Calculated properties

Formula	Method	Remark	Result
NbSe2–monolayer SnS interface	r2SCAN+rVV10 with HSE06 band edges	this method failed a lab check: a barrier's change between two contacts, against spectra	electron barrier 1.87 eV; hole barrier 0.268 eV
CdS0.5625Te0.4375/Zn0.375Cd0.625Se0.6875Te0.3125 heterostructure on ZnTe(001)	HSE06 with spin–orbit coupling	-	electron barrier from the first layer into the second 0.0730 eV; hole barrier from the first layer into the second -0.0376 eV; calculated first layer's gap 1.29 eV; calculated second layer's gap 1.33 eV
In0.1875Ga0.8125As0.625Sb0.375/Al0.5Ga0.5As0.4375Sb0.5625 heterostructure on InP(001)	HSE06 with spin–orbit coupling	-	electron barrier from the first layer into the second 0.707 eV; hole barrier from the first layer into the second 0.129 eV; calculated first layer's gap 0.552 eV; calculated second layer's gap 1.39 eV
Fm-3m Ag(110) on Fm-3m Li3Sb(110), fit 2	r2SCAN+rVV10 with HSE06 band edges	this method failed a lab check: a barrier's change between two metals on one substrate	electron barrier 0.474 eV; hole barrier 0.554 eV
Cu3Sn(001)/NaBr(100) interface	r2SCAN+rVV10	this method failed a lab check: work of separation	work of separation 0.301 J/m²
SrCO3(101)/NdBO3(101) heterointerface	r2SCAN+rVV10 with HSE06 band edges	4f levels left out	valence offset (film less substrate) -0.332 eV; conduction offset (film less substrate) -0.353 eV
CaS(100)/monoclinic HfO2(111) heterointerface	r2SCAN+rVV10 with HSE06 band edges	-	valence offset (film less substrate) 1.96 eV; conduction offset (film less substrate) -0.311 eV
film of CoGa on InAs(110)	DFT (r2SCAN)	-	interface energy 0.874 J/m²